{"compound": "monoclinic ZrO2(010) sandwiched between TiN(001) electrodes", "system": "Zr atom (bonded to 6 O at 1.99 to 2.35 Å and 1 N at 2.62 Å; 2.7 Å into the monoclinic ZrO2(010) from the electrode's outer plane) in a stack", "method": "PBEsol ΔSCF on r2SCAN geometries", "remark": "atoms' shifts narrowly missed their lab check; one small model of the interface; the stack has a lower, rebuilt form; the stack's own moments are left out; a final state screened by an electron from the metal, up to 1 eV under the poorly screened one; the oxide's binding energies are probably too high", "difference of the Zr 3d binding energy from that of gaseous ZrF4 (the solid's counted from the Fermi level, and the gas's from the vacuum level) [eV]": -8.88}